Computed values

Calculations on an intermediate of the gas-phase ligand exchange Mo(CH2CHCH2)Cp(CO)2 + GeH4 → MoHCp(CO)2 + GeH3CH2CHCH2 (2S+1 = 1, sole reacting bonds present: Mo–C (reactant side), Mo–H (product side)) with ωB97X-D3(BJ) yield a molar entropy at 298 K and 1 bar referenced to the isolated reactants of -129.9 J/(mol K), a molybdenum–germanium interatomic distance for the additional bond joining the reactants of 2.56 Å, a MBO(Mo–Ge) for the additional bond between reactants 1 and 2 of 0.83, a carbon–germanium interatomic distance for the additional bond joining the reactants of 3.05 Å, a MBO(C–Ge) for the additional bond between reactants 1 and 2 of 0.12 and a Hirshfeld charge of the first reactant fragment of 0.17 e.

With PBEsol on HSE06 geometries, we obtain for W on Hf's site next to interstitial H in HfZrO4 (Pc) (polar orthorhombic phase, Hf and Zr in alternate (001) planes, charge +1, spin 1, about C1 symmetry, nucleus: W with 7 O at 2.03 to 2.21 Å and 1 H at 2.41 Å, part of the defect and with the most spin) (remark: transition-metal guests' couplings missed their lab check; the orbital term is left out, and may be large; the isotropic part lacks core polarization) an anisotropic ¹⁸³W hyperfine coupling constant b (A∥ = a + 2b) of 9.48 MHz.

With r2SCAN ΔSCF on r2SCAN+rVV10 geometries, we obtain for a Si atom (in BrH2Si; bonded to 2 H and Br, and to 3 Cu of the surface) of reacted SiH2Br2 (split into BrH2Si (on Cu) and Br (on Cu)) on clean Cu(111) (surface concentration Γ = 1.14 nm⁻²) (remark: its lab check passed, but had no case like this; other products may be lower) an EB(Si 2p3/2) (EF = 0, calibrated to one experimental line) of 100.25 eV.

Calculations on an added N atom (bonded to 3 W at 2.00 to 2.16 Å and 1 Hf at 2.10 Å; 1.3 Å outside the electrode's outer plane) at N on O's site (1.3 Å outside the electrode's outer plane) in a stack of amorphous HfO2 film with W(110) top and bottom electrodes and 6.2 × 10¹⁴ cm⁻² of extra oxygen with PBEsol ΔSCF on r2SCAN geometries (remark: atoms' shifts narrowly missed their lab check; one small model of the interface; the stack has a lower, rebuilt form; the oxide's binding energies are probably too high) yield a N 1s core-electron binding energy (CEBE) from the Fermi level, with one-line calibration to experiment of 397.14 eV.

With harmonic transition-state theory on RPBE//rev-vdW-DF2, we obtain for the elementary step (CH3)3CNH2* → CH3C(CH2)(CH3)NH2* + H* on C2H5-covered Ru(0001) with 4.9 preadsorbed C2H5 per nm² (1.02 nm² surface supercell) (remark: the layer has a lower arrangement that the search missed; the layer rearranges into a higher form than its reference, and a lower one may exist; the search may have missed a lower arrangement of the layer; any barrier to entering the layer is left out; may be too fast, as any rise to the separated fragments isn't counted) a base-10 logarithm of the reaction probability per incident gas molecule at 300 °C, if not blocked by the layer of -24.9.

Calculations on CH3/Rh(100) with detailed balance with unit sticking on RPBE//rev-vdW-DF2 (remark: the same calculation in rev-vdW-DF2 missed its lab check on binding energies) yield a log10(k_des/s⁻¹) at 200 °C of 0.2, a log10(k_des/s⁻¹) at 300 °C of 3.0 and a log10(k_des/s⁻¹) at 400 °C of 4.9.

With hybrid DFT (HSE06), we obtain for a Si atom (bonded to 3 O at 1.63 to 1.64 Å and 1 Si at 2.33 Å; 1.3 Å from the defect's centre; 5.2 Å into the amorphous SiO2 from the interface) at an O vacancy (charge 0; 5.8 Å into the amorphous SiO2 from the interface) in a stack of layer of (100)-oriented o-Hf0.5Zr0.5O2 with an amorphous SiO2 underlayer (remark: one small model of the interface; the alloy is an ordered stand-in) a q_Si (IAO, ground state) of 1.37 e.

Calculations on a Cl atom (bonded to Ta, and to 2 Hf of the surface) of intact adsorbed TaCl5 on clean monoclinic HfO2(001) surface (surface concentration Γ = 0.95 nm⁻²) with r2SCAN ΔSCF on r2SCAN+rVV10 geometries (remark: not checked against measurements; the surface is metastable, as it has a lower form; at best metastable, as a reacted form is lower) yield a Cl 2p3/2 BE shift from the 5-atom average of Cl bonded to Ta in gas-phase TaCl5 of -0.87 eV, a ΔBE_i(Cl 2p3/2) vs. gas-phase TaCl5 (Cl bonded to Ta), mean over 5 such atoms of 0.28 eV and a final-state (screening) contribution to the Cl 2p3/2 binding-energy shift relative to Cl bonded to Ta in gaseous TaCl5, averaged over 5 such atoms of -1.15 eV.